{"formula": "monoclinic ZrO₂", "sg": "P2₁/c", "case": "point defect Fe_Zr, net magnetization 6 μB (q = +2), 5 μB (q = +1)", "xc": "HISS", "remark": "such values missed their lab check", "vertical emission energy if radiative (electron capture at charge +2) [eV]": 3.87}
{"formula": "HfZrO4", "sg": "Pc", "case": "N on O's site, on the O site with 2 Hf + 2 Zr neighbours at a mean 2.19 Å, net spin 0 μB at charge +5 and 1 μB at charge +4, in a metastable form at charge +5", "xc": "HISS", "remark": "it has rearranged away from the named sites; one charge is never the lowest (negative U); an unsure charge correction; a lower structure may be missing; such values missed their lab check", "vertical emission energy if radiative (electron capture at charge +5) [eV]": 4.25}
{"formula": "Si", "case": "nearest-neighbor Se_Si–Zn_Si pair, net magnetization 1 μB (q = +1), 0 μB (q = 0)", "xc": "DD-r2SCAN", "remark": "such values missed their lab check", "vertical emission energy if radiative (electron capture at charge +1) [eV]": 1.00, "vertical photoionization energy (hole release from charge +1) [eV]": 0.15}
{"formula": "C", "sg": "Fd-3m", "case": "Au on C's site, net spin 2 μB at charge +1 and 3 μB at charge 0", "xc": "DD-r2SCAN", "remark": "the spin is unsure; such values missed their lab check", "vertical emission energy if radiative (electron capture at charge +1) [eV]": 3.64, "vertical photoionization energy (electron release from charge 0) [eV]": 3.98, "vertical emission energy if radiative (hole capture at charge 0) [eV]": 1.61, "vertical photoionization energy (hole release from charge +1) [eV]": 1.95}